DFT results

According to r²SCAN, BaSr3V2O8 [No. 38] has a total magnetic moment per atom of 0.14 μB per atom.